Computed values

Compound; System; Functional; Remark; Transition level above valence band of amorphous In2O3 (+3/+1) [eV]
V_O + H near the interface of a-HfO2 on a-In2O3; 5.4 Å deep in a-HfO2, measured from interface 1; DFT (r2SCAN); "one site in one model; one charge is only metastable; the passivant doesn't stay bonded at the defect; includes a wider rearrangement of the stack; the same calculation in HSE06 missed its lab check"; 2.41